formula	symmetry	system	method	remark	result
monoclinic (P21/c) ZrO2 with Al on 6.25% of the cation sites and compensating vacancies on 1.56% of the O sites	-	stress-free, one quasi-random Zr30Al2O63 cell	r2SCAN+rVV10	-	⟨ε^S⟩, static relative permittivity 19.0; lowest principal clamped static permittivity ε^S 16.0; middle principal static relative permittivity at fixed strain 19.5; highest principal component of the static clamped-strain permittivity 21.5
gas-phase dissociative electron attachment e⁻ + SiMe2(OEt) → SiMe(OEt) + CH3⁻	-	-	CCSD(T)//ωB97X-D3(BJ)	not checked against measurements	minimum energy thermochemically required for the reaction at 0 K 2.10 eV
substrate-free 1L 1T-PtSe<sub>2</sub> containing an intralayer Ni interstitial	-	-	DFT-HSE06	the spin is unsure; such sites, shapes and spins missed their lab check	net spin magnetic moment (q = -1) 3 μB
amorphous phase of In-Ga-Zn-O with 5:1:3 cation stoichiometry	-	O atom (neighbours Ga at 1.86 Å (which has 4 O), In at 2.10 Å (5 O), In at 2.27 Å (6 O); 2.73 Å from the defect) at an O vacancy (charge +2; the missing O was bonded to 1 In, 1 Ga and 2 Zn; nearest metals Zn at 2.0 Å, Zn at 2.3 Å, In at 2.6 Å, Ga at 2.9 Å and Ga at 3.2 Å), broadened by 1 eV, energy scale aligned to the experimental peak of ZnO	r2SCAN with a full core hole	such values missed their lab check; a learned potential made the glass; includes a lasting rearrangement of the glass	X-ray absorption onset E<sub>onset</sub> at the O K edge (0.25 Mb criterion) 531.53 eV; O K-edge XAS centroid (528–548 eV) 538.18 eV; O K-edge XAS peak position (1st of 4 peaks) 533.5 eV; O K-edge NEXAFS peak energy (2nd peak out of 4) 537.1 eV; O K-edge XAS peak energy E<sub>peak</sub> (3rd of 4) 539.3 eV; energy of the 4th of 4 peaks in the oxygen K-edge X-ray absorption spectrum 545.9 eV
gaseous NCl2	-	name: nitrogen dichloride	ωB97M-V//ωB97X-D3(BJ)	-	Cl 3p character of the added electron's orbital in the dissociated anion 98 %; RMS radius of the excess-electron orbital in the fragmented anion 1.3 angstrom
isolated neutral O–Ne diatomic system	-	state: lowest found, energy reference: free atoms	scalar-relativistic LDA	not checked against measurements	interatomic potential energy U(r) at r = 0.07 Å 10403.6 eV; interatomic potential energy U(r) at r = 0.1 Å 6180.6 eV; interatomic potential energy U(r) at r = 0.125 Å 4330.1 eV; interatomic potential energy U(r) at r = 0.15 Å 3181.9 eV; interatomic potential energy U(r) at r = 0.2 Å 1914.5 eV; interatomic potential energy U(r) at r = 0.25 Å 1256.8 eV
β-Si3N4	P63/m	Zn on Si's site, charge -1, spin 1/2, about Cs symmetry, nucleus: N with 3 Si at 1.72 to 1.74 Å, 2.77 Å from the atom with the most spin, mean of 2 alike	PBEsol on HSE06 geometries	-	a<sub>iso</sub>(¹⁴N) 0.40 MHz; dipolar hyperfine coupling T of ¹⁴N (A∥ = A<sub>iso</sub> + 2T) 1.30 MHz; e²Qq/h (¹⁴N) -2.13 MHz; ∫(ρ↑ − ρ↓) dV over the atom's Voronoi cell 0.021 electrons
AlMe3 adsorbed on Ge(100)-(2×1), with one OH and one H on each dimer, and every OH on the same side of the row	-	adsorbed as the whole molecule, 0.78 per square nanometre	HSE06-D3//r2SCAN+rVV10	not checked against measurements; counts from the monomer, though the vapour can be largely dimers; at best metastable, as a reacted form is lower in r2SCAN+rVV10	E<sub>ad</sub> (negative values indicate attraction to the surface) -1.53 eV
gas-phase ion-pair formation e⁻ + GaCl2(NMe2) → GaCl(NMe2)⁺ + Cl⁻ + e⁻	-	-	PBE0-D3(BJ)//ωB97X-D3(BJ)	not checked against measurements	minimum energy thermochemically required for the reaction at 0 K 8.02 eV
amorphous indium gallium oxide with an atomic In:Ga ratio of 2:1	-	O atom (bonded to 2 In and 2 Ga; 3.70 Å from the defect) at interstitial H (charge +1; as a hydroxyl; nearest metals Ga at 2.4 Å, In at 2.7 Å, Ga at 2.8 Å, Ga at 3.0 Å and In at 3.2 Å)	LAK on r2SCAN geometries	such values missed their lab check; a learned potential made the glass	¹⁷O quadrupolar coupling constant C_Q -1.85 MHz
H-loss channel forming SrH⁻ in DEA to gaseous SrH<sub>2</sub>	-	-	ωB97M-V//ωB97X-D3(BJ)	not checked against measurements	minimum energy thermochemically required for the reaction at 0 K 1.67 eV
2H-WS<sub>2</sub>:Ta (P63/mmc, 12.5% W-site substitution, [Ta] = 2.3×10²¹ cm⁻³)	-	bulk layered host at its undoped r2SCAN+rVV10 lattice constants, regularly spaced neutral dopants, without spin-orbit effects	r2SCAN on r2SCAN+rVV10 geometries	the same calculation in HSE06 missed its lab check	calculated ΔE<sub>g</sub> (undoped host, same hole density, jellium background) 0.021 eV; hole effective mass from the plasma frequency (undoped host in jellium, same p) 0.862 m₀; unscreened plasma energy of the undoped host at the same hole concentration with a jellium background 1.92 eV
elementary step MoOCl<sub>4</sub>* → MoCl<sub>4</sub>* + O* on Si-covered Mo(110) with 10.7 preadsorbed Si atoms per nm²	-	slab cell with a surface area of 1.12 nm²	harmonic transition-state theory on rev-vdW-DF2	this method missed its lab check on clean surfaces' barriers; may be too fast, as any rise to the separated fragments isn't counted	common logarithm of the reaction probability per molecule striking the surface from the gas at 300 °C 0.0
gas-phase oxidative addition Rh(C2H4)Cp + CH4 → RhH(C2H4)(CH3)Cp	-	-	transition-state theory with Eckart tunneling on ωB97M-V//ωB97X-D3(BJ)	this method missed its lab check on rates; may be far slower at low pressure	high-pressure-limit log₁₀(reaction efficiency per collision) at 100 °C -4.6; high-pressure-limit log₁₀(reaction efficiency per collision) at 200 °C -4.5; high-pressure-limit log₁₀(reaction efficiency per collision) at 300 °C -4.4; high-pressure-limit log₁₀(reaction efficiency per collision) at 400 °C -4.3
alpha-tantalum metal	-	substitutional cadmium atom (Cd<sub>Ta</sub>)	DFT-PBEsol	this method missed its lab check	change in defect formation energy at -1.5% volumetric strain under hydrostatic deformation 29 meV; change in defect formation energy at +1.5% volumetric strain under hydrostatic deformation -32 meV; change in defect formation energy at -2% biaxial strain in the (110) plane 31 meV; change in defect formation energy at +2% biaxial strain in the (110) plane -43 meV; change in defect formation energy at -1% strain under uniaxial stress along [100] 4 meV; change in defect formation energy at +1% strain under uniaxial stress along [100] -7 meV
Zr-substituted wurtzite Al<sub>0.75</sub>Sc<sub>0.25</sub>N (cation-site fraction 6.25%) with compensating cation vacancies (cation-site fraction 2.08%)	-	no applied stress, one SQS realization with cell contents Al<sub>32</sub>Sc<sub>12</sub>Zr<sub>3</sub>N<sub>48</sub>, uniformly poled (one domain)	DFT-HSE06	not checked against measurements	e33 piezoelectric coefficient 2.75 C m⁻²; e31 piezoelectric coefficient -0.65 C m⁻²; e15 piezoelectric coefficient -0.21 C m⁻²; piezoelectric stress constant e<sub>31</sub>,f of a clamped thin film -2.28 C m⁻²
clean (110) surface of tungsten	-	reaction Zr(NMe2)4 → Zr(NMe2)3* + NMe2* (Zr(NMe2)4 = tetrakis(dimethylamido)zirconium), in-plane cell area 1.13 nm², pressure of the gas 10 Pa	transition-state theory on optB88-vdW//r2SCAN+rVV10	r2SCAN+rVV10 missed its lab check on sticking probabilities; a higher saddle may lie on the way; crowded by its periodic images; the product can fall back, so it assumes a further step that takes 1 s; with estimated vibrations	log10 of the net turnover frequency in s⁻¹ at 150 °C, neglecting competing reactions 3.8; log10 of the net turnover frequency in s⁻¹ at 250 °C, neglecting competing reactions 3.2; log10 of the net turnover frequency in s⁻¹ at 350 °C, neglecting competing reactions 2.7; log10 of the net turnover frequency in s⁻¹ at 450 °C, neglecting competing reactions 2.3
*CH<sub>3</sub>NCH<sub>2</sub> → *CH<sub>3</sub>NCH + *H on NiSi<sub>2</sub>(111) (Si-terminated)	-	-	rev-vdW-DF2	this method missed its lab check	activation barrier relative to the adsorbed reactant 0.84 eV; saddle-point energy with respect to the gaseous reactant -0.51 eV
gas-phase reaction HfEt → Hf + Et	-	-	a collision-limit estimate on ωB97M-V//PBE0-D3(BJ)	not checked against measurements; spin-orbit coupling is treated only roughly	upper bound on log10(k∞/s⁻¹) at 200 °C -8.4; upper bound on log10(k∞/s⁻¹) at 300 °C -4.1; upper bound on log10(k∞/s⁻¹) at 400 °C -1.1
clean (010) facet of β-Ga<sub>2</sub>O<sub>3</sub>	-	ligand transfer O* + NbF5 → O-NbF4* + F*, which hands F to a top Ga atom (originally bonded to 3 O), 1.37 nm² slab cell	r2SCAN+rVV10	the surface is metastable, as it has a lower form	ZPE correction to the reaction energy (separated reactants → product) 0.04 eV
amorphous InGaZnO<sub>4</sub> quenched at 270 K/ps	-	O atom (bonded to 3 In and 1 Zn; 2.64 Å from the defect) at interstitial H (charge -1; as H on metal; nearest metals In at 1.8 Å, Zn at 2.1 Å, In at 2.8 Å, Ga at 3.1 Å and Zn at 3.3 Å)	DFT-r2SCAN	such values missed their lab check; a learned potential made the glass; usually not the lowest form at this charge; includes a lasting rearrangement of the glass	¹⁷O quadrupolar coupling constant C_Q -3.43 MHz; electric field gradient asymmetry parameter 0.58
SiF<sub>4</sub> adsorbed on Si-terminated IrSi(011) (axes b < a < c)	-	-	detailed balance with unit sticking on optB88-vdW//rev-vdW-DF2	the same calculation in rev-vdW-DF2 missed its lab check on binding energies	log10(k<sub>des</sub>/s⁻¹) at 200 °C 12.0; log10(k<sub>des</sub>/s⁻¹) at 300 °C 12.4; log10(k<sub>des</sub>/s⁻¹) at 400 °C 12.6
clean p(2×2)-reconstructed Si<sub>0.5</sub>Ge<sub>0.5</sub>(100) surface with asymmetric dimers	-	surface Si atom (bonded to Si and 2 Ge; 0.9 Å below the surface's top heavy atom; one of 2 alike)	HSE06 ΔSCF on r2SCAN+rVV10 geometries	one random arrangement of the alloy; less sure, as electrons probably drifted into a level that the hole pulls down	Si 2p3/2 CEBE (vs. vacuum, calibrated to one measured line) 104.47 eV; Si 2p3/2 chemical shift referenced to the substrate's own Si 2p3/2 line 0.24 eV
amorphous phase of In-Ga-Zn-O with 1:3:2 cation stoichiometry	-	O vacancy (charge +1; the missing O was bonded to 1 In and 2 Ga; nearest metals In at 2.1 Å, Ga at 2.1 Å, Ga at 2.8 Å, Ga at 3.2 Å and Ga at 3.3 Å)	DFT-HSE06	not checked against measurements; a learned potential made the glass; it may ionize in a larger cell	energy relative to the average of the states with one more and one fewer electron (positive means this form is never stable) 0.18 eV
cubic yttrium(III) oxide	#206	aluminum at the yttrium position (Al<sub>Y</sub>), energetically preferred configuration in each charge state	DFT-HSE06	the supercell may bias an open shell's anisotropy; unreliable, as a carrier is only weakly bound; not checked against measurements	formation enthalpy change ΔH<sub>f</sub> of the defect (q = -1, E<sub>F</sub> = E<sub>VBM</sub>) at -1.5% hydrostatic volumetric strain -141 meV; formation enthalpy change ΔH<sub>f</sub> of the defect (q = -1, E<sub>F</sub> = E<sub>VBM</sub>) at +1.5% hydrostatic volumetric strain 129 meV; formation energy relative to the unstrained crystal at -2% biaxial strain in the (001) plane, most stable orientation, defect charge -1, Fermi energy at the valence band edge -256 meV; formation energy relative to the unstrained crystal at +2% biaxial strain in the (001) plane, most stable orientation, defect charge -1, Fermi energy at the valence band edge 78 meV; strain-induced shift in formation energy for the lowest-energy defect orientation, uniaxial stress along [110], -1% strain, q = -1, E<sub>F</sub> = E<sub>VBM</sub> -68 meV; strain-induced shift in formation energy for the lowest-energy defect orientation, uniaxial stress along [110], +1% strain, q = -1, E<sub>F</sub> = E<sub>VBM</sub> -11 meV
gaseous Mo(OH)⁻	-	quintet, anion of: hydroxomolybdenum	ωB97X-D3(BJ)	-	zero-point vibrational energy 0.313 eV
polar orthorhombic (Pca21) HfO2 with Cd on 3.12% of the cation sites and compensating vacancies on 1.56% of the O sites	-	stress-free, one quasi-random Hf31CdO63 cell, single domain, axis 1 the long one and 3 along the polarization as counted from fluorite	r2SCAN+rVV10	not checked against measurements	C44 92 GPa; C55 91 GPa; C66 129 GPa
hcp Ru asymmetric 86° GB (8 -9 1 5)/(4 -3 -1 -15) with interstitial O	-	site no. 120 of 143 in order of increasing energy from a machine-learning potential, 0.97 solutes per nm²	DFT-r2SCAN	not checked against measurements; the solute changed the boundary's structure	segregation energy vs. lowest-energy bulk site in Ru (E<sub>seg</sub> < 0: bound) -0.58 eV
N on O's site in amorphous In-Ga-Zn oxide (In:Ga:Zn = 5:1:6)	-	at an O site originally bonded to Ga at 1.84 Å, In at 2.06 Å, In at 2.16 Å, Fermi level at the conduction band minimum, against ½N2 and ½O2	DD-PBE0	a learned potential made the glass; not checked against measurements, and a related check on crystals missed; a single hole may be bound too weakly; one site in one model	E<sub>form</sub>, charge state 0 4.65 eV
F–Si(100)(2×1) with one Si–F bond per dimer atom	-	C atom (in C2H6Ga; bonded to 3 H and Ga; one of 2 alike) of reacted GaMe3 (split into C2H6Ga (on Si) and CH3 (on Si)), adsorbate coverage of 0.85 per nm²	r2SCAN ΔSCF on r2SCAN+rVV10 geometries	not checked against measurements; other products may be lower	shift in carbon 1s binding energy from that of carbon bonded to 3 H and Ga in trimethylgallium vapour -0.27 eV; initial-state part of the C 1s shift (relative to C bonded to 3 H and Ga in gaseous GaMe3) 1.28 eV; final-state (screening) part of the C 1s shift (relative to C bonded to 3 H and Ga in gaseous GaMe3) -1.55 eV
freestanding (011)-oriented Hf<sub>0.5</sub>Zr<sub>0.5</sub>O<sub>2</sub> thin film 8 cation layers thick, cut from the ferroelectric orthorhombic Pca2_1 phase	-	P ∥ c, alternating Hf/Zr planes, 2 × (OH⁻ on the P+ face, H⁺ on the P− face) adsorbed per 37 Å²	r2SCAN on r2SCAN+rVV10 geometries	not checked against measurements; includes the effect of the field from its faces' net charge; rough, as the bare film leaves this phase	reaction energy ΔE per +/− charge pair deposited on the surfaces of the adsorbate-free slab, with H<sub>2</sub>O as reactant (negative if downhill) -0.800 eV
molybdenum interstitial in amorphous GeO<sub>2</sub>	-	in charge state +2, E<sub>F</sub> = (E<sub>VBM</sub> + E<sub>CBM</sub>)/2, averaged over the most favourable site per cell	DFT-r2SCAN	not checked against measurements; a learned potential made the glass	formation energy in the Mo-rich limit (bulk Mo reference) -0.47 eV; incorporation energy relative to an isolated Mo atom -6.09 eV